DFT results

calcium metatantalate (CaTa2O6) in C2/m by PBE0 → computed band-gap energy 6.48 eV; vs experimental value: CaTa2O6 (phase not stated): band gap 4.0 eV
Ba-Sr-Mg-Ag compound BaSr2MgAg2 in I4mm by SG4 → near-Fermi-level density of states (DOS, window half-width ≈ 0.4 eV) 0.791 states/eV per atom, E_mix (ref. Ba3MgAg2 and Sr3MgAg2, both P4/mmm) 2.302 meV atom⁻¹